PbAsF5 [P1] was studied in r2SCAN shifted to the HSE06 gap with spin–orbit coupling, where its static refractive index n(0) equals 1.75, its electronic dielectric constant equals 3.05, its real part of the complex refractive index at 589 nm equals 1.78, its optical birefringence (λ → ∞) equals 0.070, its 589 nm birefringence equals 0.078 and its Vd equals 35.
Within DFT (r2SCAN), Sr3BiO3Cl3 [Pnma] is found to have a B/G ratio of 2.26, a longitudinal sound velocity vL of 3.49 km/s, a shear wave velocity of 1.84 km/s, a vm of 2.05 km/s, a Debye temperature θD of 217 K and a glass limit of κ_lat of 0.50 W/(m K).